Simulation summary

* Pd2AgH2 (P-3m1): DFT (r2SCAN) α²F-weighted log-average phonon energy from r2SCAN 22.7 meV, r2SCAN London penetration depth λL in the clean limit 35 nm, r2SCAN superconducting coherence length in the clean limit 802 nm, superconducting gap variation over the Fermi surface (r2SCAN) 92 %, λ⟨ω²⟩ (r2SCAN) 1795 meV²
* Th2Pd3Ge4 (Cmcm): PBEsol, Reuss's bound at 300 K PBEsol Reuss bulk modulus KR at 300 K 130.5 GPa
* ScZrTe4I (Pmm2): r²SCAN+rVV10 V/N 34 Å³/atom
* KSn2 (P63/mmc): phonons alone in r²SCAN, at 300 K electron λ_mfp (300 K, r2SCAN) 4.5 nm
* Rb2BiF5 (P4mm): DFT (r2SCAN) hole effective mass in the heaviest direction 9.87 m₀, energy separation between the highest and second-highest valence bands at the VBM k-point 1.98 eV, minimum CB to CB+1 separation ΔE_min around the CBM 0.75 eV, minimum VB1–VB2 splitting over states near the VBM 1.78 eV, heavier-carrier mean m* 2.17 m₀, mean effective mass ratio max(me*, mh*)/min(me*, mh*) 2.77
* VSb (I41md), no spin: DFT (r2SCAN) formation energy 0.0 eV/atom
* tetragonal PbSnF4: hybrid DFT (HSE06) net spin moment 0.0 μB per atom
* MgBeCl4 (I-4): r²SCAN+rVV10 V/N 23 Å³/atom